Simulation summary

formula; space group; functional; result
PbZrO4; I41md, tetragonal; r2SCAN shifted to the HSE06 gap; "theoretical absorption onset relative to the band gap 0.63 eV; direct absorption onset at α = 10 μm⁻¹ 3.69 eV; linear absorption coefficient (direct transitions, 589 nm) 0.00 per μm; ideal solar conversion efficiency of a 0.5 micron thick PV cell without phonon-assisted absorption 4.4 %"
Cu2AgIn; Fm-3m, cubic; r2SCAN; "position of the reflectivity dip 540 nm; minimum reflectance of the dip 20 %"